{"formula": "ZrAgAl", "case": "(100) film, about 11 Å thick", "xc": "LDA", "work function [eV]": 4.1}